First-principles data

[DFT (r2SCAN)] (20-21) grain boundary in Ru with S substituted at the small-volume site: segregation energy per defect = -0.97 eV, boundary energy = 0.37 J/m², excess volume = 0.602 Å, specific resistance = 0.48 fΩ m²
[r2SCAN (VASP, on a learned potential's structure, cutoff ev: 450, mesh ang: 32, semicore: True)] Σ3(111) GB in Mo with O segregated to the large-volume substitutional site in a 2-fold supercell: segregation energy per defect = -2.13 eV, boundary energy = 1.09 J/m²
[DFT (r2SCAN)] Σ5(310) GB in W with interstitial Cl at site 1: segregation energy per defect = -3.73 eV, boundary energy = -1.37 J/m², excess volume = 1.17 Å, specific resistance = 2.087 fΩ m²
[DFT (r2SCAN)] a Σ5(210) grain boundary in Ir with B in hole 1: segregation energy per defect = -1.74 eV, boundary energy = -0.0600 J/m², excess volume = 0.567 Å, specific resistance = 0.488 fΩ m²
[r2SCAN (VASP, on a learned potential's structure, cutoff ev: 450, mesh ang: 32)] a Σ3(112) grain boundary in Cu with S for its roomy atom: segregation energy per defect = -0.29 eV
[r2SCAN (our DFT code, on a learned potential's structure, mesh ang: 32)] Σ5(310) GB in Mo with interstitial S at site 1: segregation energy per defect = -2.78 eV
[r2SCAN (our DFT code, on a learned potential's structure, coarse mesh)] Rh Σ11(332) grain boundary with C at interstitial site 1: segregation energy per defect = -0.17 eV
[DFT (r2SCAN)] Σ5(210) GB in Cu with interstitial F at site 2: segregation energy per defect = -1.05 eV, boundary energy = -0.16 J/m², excess volume = 1.15 Å, specific resistance = 1.479 fΩ m²